Q: What does r2SCAN meta-GGA give for In6AlSb7 (R3m) (+1% uniaxial strain along [0001])?
A: The strain energy is 0.787 meV atom⁻¹ and the uniaxial normal stress (compression negative) is 0.751 GPa.